First-principles data

1. carbon dioxide [No. 136], starting from the P41212 structure: HSE06+D3 energy relative to the P42/mnm structure -0.18 meV/atom